{"compound": "*MoOCl4 → *MoCl4 + *O on Mo(321) predosed with silicon to 5.4 atoms nm⁻²", "system": "A = 1.11 nm²", "method": "optB88-vdW//rev-vdW-DF2", "remark": "the same calculation in rev-vdW-DF2 missed its lab check on clean surfaces' barriers; the barrier may be too high, as the path starts above the reactants' lowest state; the clean surface's value is doubtful; further bonds break past the saddle", "change in transition-state energy from the clean surface, with both energies relative to the gas [eV]": 2.71}
{"compound": "reaction Ir(EtCp)(cod)* → Ir(cyclo[C(CHCH3)CHCHCHCH])(cod)* + H* on Ir(211) precovered with 7.7 NH per nm²", "system": "1.82 nm² cell, cod: 1,5-cyclooctadiene", "method": "r2SCAN+rVV10//rev-vdW-DF2", "remark": "the same calculation in rev-vdW-DF2 missed its lab check on clean surfaces' barriers; the clean surface was searched harder than the layer; it binds differently on the clean surface", "change in transition-state energy from the clean surface, with both energies relative to the gas [eV]": 4.49}
{"compound": "the reaction CH3CH2I* → CH3CHI* + H* on Rh(111) precovered with 1.9 (Cp) per nm²", "system": "1.57 nm² cell", "method": "rev-vdW-DF2", "remark": "this method missed its lab check on clean surfaces' barriers; only an estimate, as no saddle converged; a reactant or product has no intact minimum; the clean surface's cell may differ in width; the clean surface's value is doubtful; further bonds break past the saddle", "change in transition-state energy from the clean surface, with both energies relative to the gas [eV]": 0.23}
{"compound": "reaction Ru(CH2CHCH2)2(cod)* + O* → Ru(CH2CHCH2)(CH2CHCH)(cod)* + OH* on Ru(0001) precovered with 7.5 O per nm²", "system": "1.59 nm² cell, cod: 1,5-cyclooctadiene", "method": "r2SCAN+rVV10//rev-vdW-DF2", "remark": "the same calculation in rev-vdW-DF2 missed its lab check on clean surfaces' barriers; the clean surface's cell may differ in width", "change in transition-state energy from the clean surface, with both energies relative to the gas [eV]": 1.04}